Computed values

Calculations on Ge on La's site in hexagonal La2O3 [P-3m1] (charge 0, spin 1/2, about C3v symmetry, nucleus: La with 7 O at 2.35 to 2.67 Å, 3.48 Å from the atom with the most spin, mean of 3 alike) with HSE (remark: this charge is never the stable one; the isotropic part lacks core polarization) yield a smallest-magnitude principal value of the ¹³⁹La hyperfine tensor of 14.7 MHz, a ¹³⁹La A-tensor principal component (intermediate in magnitude) of 15.2 MHz and a largest-magnitude principal value of the ¹³⁹La hyperfine tensor of 17.0 MHz.